Calculated properties

formula	space group	case	method	remark	result
hexagonal La2O3(0001) hydroxylated to 10.0 OH groups/nm²	-	C atom (in C6H16HfN2; bonded to 3 H and N; one of 2 alike) of the adsorbed product of the step O-H* + O-Hf(NEtMe)3* → (O)2Hf(NEtMe)2* + HNEtMe (earlier: Hf(NEtMe)4 binds at O-H and loses NEtMe as HNEtMe), coverage 0.83 per nm²	r2SCAN ΔSCF on r2SCAN+rVV10 geometries	not checked against measurements; one of several forms of this termination; the surface is metastable, as it has a lower form; the product may have lower forms	initial state contribution to the C 1s XPS shift relative to C bonded to 3 H and N in Hf(NEtMe)4 vapour, mean of 4 such atoms -0.96 eV
cadmium telluride (CdTe)	#216	in hydrostatic tension	RPBE	not checked against measurements; in r2SCAN an instability sets in before the peak	σ_ideal in hydrostatic tension (true stress, first peak) 4.55 GPa; mean linear strain ε_eng at σ_peak 14 %
a-InGaZnO4 (low density, 5.24 g/cc)	-	In atom (bonded to 5 O; to 4 O without the defect; 3.94 Å from the defect) at an O vacancy with one H 3.7 Å away (charge -1; as H on metal; the missing O was bonded to 1 In and 2 Zn; the metals nearest to the vacant site are In at 1.7 Å, Zn at 1.8 Å, Zn at 1.9 Å, Zn at 2.5 Å and Zn at 3.2 Å)	r²SCAN	such values missed their lab check, which had only other elements; a learned potential made the glass; metals trap two of the electrons, and in HSE06 such forms are almost never as stable as charge +1; the sign means little, as η is near 1	C_Q (e²qQ/h) of ¹¹⁵In -191 MHz; electric field gradient asymmetry parameter 0.91
one additional O atom incorporated in an amorphous Zr41Si11N48 matrix	-	in one cell, at the highest saddle of the easiest endless path, with nearby atoms Zr 2.01, Zr 2.04, Zr 2.14 Å away, without zero-point energy	PBEsol on rescaled r2SCAN geometries	not checked against measurements; the glass itself settled at a site, which makes this unsure; a most stable site has a host atom moved to another place, and a lower one may have been missed; for H in metallic glasses such barriers are mostly above the measured ones; a learned potential made the glass	activation energy for diffusion Qd 2.73 eV
baddeleyite-type hafnia	-	lanthanum–tungsten defect pair (La_Hf–W_Hf), charge 0, spin 1/2, about C1 symmetry, nucleus: O with 3 Hf at 2.09 to 2.39 Å, 1 W at 2.17 Å and 1 O at 2.32 Å, 2.17 Å from the atom with the most spin	r2SCAN on HSE06 geometries	in a test radical the isotropic part was over 25% off the all-electron value	isotropic ¹⁷O hyperfine constant A_iso -3.48 MHz; electron–nuclear dipolar coupling constant T for ¹⁷O (A∥ = A_iso + 2T) -3.08 MHz
rhombohedral LAO	-	cobalt dopant on an aluminum site (Co_Al), net spin 0 μB at charge 0 and 1 μB at charge -1, in a metastable form at charge -1	r2SCAN + one-dimensional multiphonon theory with HSE06 coupling	a lower electronic state was found; from an extrapolated curve; such values missed their lab check badly, and real capture can be far faster	σn(T = 300 K) for direct multiphonon capture of an electron at a defect of charge 0 1.4e-16 cm²
the first transition state in the aqueous cleavage of the Ge-O bond of Ge(OH)3-OGe(OH)3 (a cluster model of GeO2) by HF	-	2 further explicit waters, etchant at 1 mol/L, associative path; at this point: Ge-F forms and H transfer	B3LYP-D4/C-PCM	-	interatomic distance r(Ge-O) for the bond to the departing group 1.775 Å; imag. freq. (abs. value) 176 1/cm; Ge-F distance (forming bond) 2.363 Å; ∠(forming bond, bond to LG) 82 deg
α-quartz silica	#154	tin–vacancy defect pair (Sn_Si–V_Si), net spin 1 μB at charge -1 and 0 μB at charge -2, in a metastable form at charge -2	r²SCAN	the same atoms are lower as another defect; it has rearranged away from the named sites; one vibration describes it poorly; such barriers missed their lab check, and real ones can be far lower	classical electron trapping barrier from configuration-coordinate potential energy curves, defect charge -1 before capture 1.91 eV; Eb (Marcus), electron capture, q = -1 0.74 eV; classical h⁺ capture barrier (CCD curve crossing, q_initial = -2) 2.02 eV; Eb (Marcus), hole capture, q = -2 0.33 eV
hydroxylated α-Al2O3(0001) (15.3 bridging OH/nm²)	-	band of the antisymmetric deformation of CH3 bonded to Si (6 modes per cell) at the reacting site before the step O-SiMe3* + Al2Me6 → O-Al2Me5* + SiMe4 (earlier: SiMe3(NMe2) binds at O-H and loses NMe2 as HNMe2), 1.4 nm² cell	rev-vdW-DF2	not checked against measurements	IR intensity per cell with the field normal to the surface 9.0 km/mol
amorphous GaZnO_x (Ga/Zn = 1/5)	-	O atom (neighbours Zn at 1.94 Å (which has 4 O), Zn at 1.96 Å (4 O), Zn at 1.97 Å (4 O), Zn at 1.99 Å (4 O)), defect-free, quenched sample 7, 1 eV broadening, energy scale calibrated to ZnO's measured peak	LAK with a full core hole on r2SCAN geometries	such values missed their lab check; a learned potential made the glass	photon energy at which the O K-edge absorption cross section first reaches 0.25 Mb 532.32 eV; absorption-weighted mean photon energy ⟨E⟩ at the O K edge from 528 to 548 eV 538.55 eV; O K-edge NEXAFS peak position (1st of 2) 534.9 eV; position of the 2nd of 2 oxygen K-edge absorption peaks 543.0 eV
amorphous InZnO_x (In/Zn = 1/5)	-	O atom (bonded to 4 Zn; 3.09 Å from the defect) at an O vacancy with one H 3.5 Å away (charge -1; as H on metal; the missing O was bonded to 1 In and 3 Zn; the metals nearest to the vacant site are In at 1.6 Å, Zn at 1.9 Å, Zn at 2.6 Å, Zn at 2.6 Å and Zn at 3.0 Å)	HSE06 on r2SCAN geometries	such values missed their lab check; a learned potential made the glass; metals trap two of the electrons, and in HSE06 such forms are almost never as stable as charge +1; includes a lasting rearrangement of the glass	¹⁷O C_Q 2.73 MHz
amorphous In-Ga oxide (In:Ga = 1:2)	-	O atom (of a hydroxyl; neighbours Ga at 1.97 Å (which has 4 O), In at 2.21 Å (6 O), In at 2.42 Å (6 O); H at 0.995 Å; 1.0 Å from the defect) at interstitial H (charge +1; as a hydroxyl; nearest metals Ga at 2.3 Å, In at 2.6 Å, In at 2.6 Å, Ga at 2.7 Å and Ga at 2.7 Å), 1 eV broadening, energy scale calibrated to ZnO's measured peak	r2SCAN with a full core hole	such values missed their lab check; a learned potential made the glass	photon energy at which the O K-edge absorption cross section first reaches 0.25 Mb 533.73 eV; absorption-weighted mean photon energy ⟨E⟩ at the O K edge from 528 to 548 eV 539.47 eV; photon energy hν of the single maximum in the O K-edge photoabsorption cross-section 539.0 eV
4H-SiC(0001) with bilayer-height steps and H termination away from the reaction site	-	reaction CH3* + H* → CH2* + H2(g) (elimination from an adsorbed fragment; the group's H leaves with the other site's H) at two neighbouring atoms of a step's edge (C-CH3 and C-H), 2.62 nm² cell	HSE06-D3(BJ)//r2SCAN+rVV10 with a ωB97M-V cluster correction	not checked against measurements	reaction energy to the separated products 4.10 eV; ΔE(ads. products), pre-desorption reaction energy 4.01 eV; E_des of the gaseous product 0.09 eV
reaction Si2Cl6* → SiCl2SiCl3* + Cl* on Si-terminated CoSi2(111) precovered with 3.4 (Cp) per nm²	-	1.49 nm² cell	RPBE//rev-vdW-DF2	the surface itself rearranges; the search may have missed a lower arrangement of the layer; the barrier may be too low, as DFT didn't follow the whole path	energy of the activated complex relative to the reactant in the gas phase 2.14 eV
aqueous-phase scission of the germanium–silicon bond in GeH2(OH)-SiH3 (a molecular model for SiGe) by the NH2O⁻ ion	-	3 further explicit waters, etchant at 1 mol/L, associative path	r2SCAN-D4/SMD//B3LYP-D4	this method missed its lab check	Gibbs energy change ΔG for forming the prereaction complex from the separated reactants at 25 °C 1.9 kJ mol⁻¹; Gibbs energy of activation for TS1 measured from the separated reactants (Ge-O formation and H transfer, 25 °C) 18.6 kJ mol⁻¹; Gibbs energy change from the separated reactants to the first intermediate (adduct) at 25 °C 4.3 kJ mol⁻¹; Gibbs free energy change ΔG on going from the separated reactants to the second TS (Ge–Si scission) at 25 °C 85.4 kJ mol⁻¹; Gibbs free energy change at 25 °C from the separated reactants to the second intermediate, with the bond broken and a new group bonded to the central atom 69.5 kJ mol⁻¹; free energy of the H-transfer transition state TS3 relative to the isolated reactants at 25 °C 71.4 kJ mol⁻¹
H-terminated Si(110) (apart from the reaction site)	-	band of the Si-H stretch of SiH bonded to three Si (one mode per cell) beside the reacting site before the step SnH4(g) → SnH3* + H* (at two bonded surface atoms (bare Si and bare Si)), 1.3 nm² cell	PBEsol	not checked against measurements; rough, from few k-points	IIR per cell (in-plane, x + y) 83 km/mol